Computed values

| Formula | Symmetry | System | Method | Computed direct gap Eg,dir [eV] |
|---|---|---|---|---|
| SnZnSe₂ | P6₃mc | free-standing 2D crystal, 1-layer | HISS | 2.388 |
| BeSnSb₂ | - | thin (110)-oriented layer, thickness t ≈ 11 Å (ordered-cell indices) | HISS | 0.780 |